Calculations on ordered Sn0.25Ge0.25Si0.5O2 (P1) with PBE yield a V/N of 16.4 A^3/atom.

Calculations on the (11-20) surface of RbKGeF6 (P3m1) (5.9 Å film) with PBE yield a computed smallest direct gap of 5.460 eV.

Calculations on ordered Hf0.5Zr0.5Sn2S4Se2 (Cm) with PET-OMat-S+D3(BJ) (machine-learned potential) yield a bulk modulus B of 40 GPa.

Calculations on the (11-20) surface of Pd2AuSn2 (P3m1) (8.9 Å film) with WC (remark: doubtful) yield an electronic DOS in a window of about ±0.2 eV centered on the Fermi energy of 0.427 states/eV per atom.